crystal	case	theory	remark	result
T-phase (P42/nmc) HfO2 (101) film with 5 layers of metal ions and vacuum on both sides	top and bottom surfaces each with 1 HCl added per 45 Å², Miller indices of the 3.6 × 3.6 × 5.2 Å cell	one-shot HSE06 on r²SCAN+rVV10 orbitals and geometries	not checked against measurements; sensitive to the arrangement of H; the k-mesh can miss a band edge	ionisation potential averaged over the two faces 8.37 eV; E_ea averaged over the two sides 2.41 eV; computed energy band gap (counting any surface states) 5.96 eV
T-phase (P42/nmc) Hf0.5Zr0.5O2 (001) film with 6 layers of metal ions and vacuum on both sides	orientation given in the axes of a 3.6 × 3.6 × 5.2 Å cell, Hf planes alternating with Zr planes, 1 H2O per surface, in-plane cell area 26 Å²	one-shot HSE06 on r²SCAN+rVV10 orbitals and geometries	not checked against measurements; the film left that phase as it relaxed, and what it became depends on the search; sensitive to the arrangement of H; the k-mesh can miss a band edge	ionization energy (IE) on the side with the higher vacuum energy 7.88 eV; ionization potential (IP) at the face with the lower vacuum level 7.69 eV; depth of the conduction band minimum below the higher of the two surface vacuum levels 2.25 eV; electron affinity (E_vac − E_C), lower-E_vac surface 2.05 eV; computed energy band gap (counting any surface states) 5.64 eV
a free-standing (001) film of 6 cation layers cut from tetragonal (P42/nmc) ZrO2	indexed on a 3.6 × 3.6 × 5.2 Å cell, at +1.5% biaxial strain, bare	r²SCAN+rVV10	not checked against measurements; it may have no barrier to the lower form; only metastable; the k-mesh can miss a band edge	ionisation potential averaged over the two faces 7.46 eV; E_ea averaged over the two sides 3.45 eV; computed energy band gap (counting any surface states) 4.01 eV